Ni2HfGeO6 in R3; r²SCAN+U; elastic constant (C11) 357 GPa; elastic constant (C12) 155 GPa; elastic constant (C13) 146 GPa; elastic constant (C33) 335 GPa; elastic constant (C44) 112 GPa; elastic constant (C14) -3.5 GPa
ZrTiRu in #129; DFT-r2SCAN; plasma frequency 4.01 eV; rms Fermi velocity 3.35 ×10⁵ m/s; resistivity times mean free path 11.0 ×10⁻¹⁶ Ω m²; lowest plasma frequency 2.68 eV; highest plasma frequency 4.53 eV; resistivity times mean free path along best axis 8.61 ×10⁻¹⁶ Ω m²
BaSrCrSnO6 in #216; r²SCAN+U; calculated band gap 0.41 eV
Ag2ZnF5 in #9; DFT-r2SCAN; gap slope with pressure -7.5 meV/GPa; calculated gap slope with log volume 0.44 eV; calculated least direct gap slope with log volume 0.86 eV; log moment slope with log volume 0.00; hydrostatic bulk modulus 58.6 GPa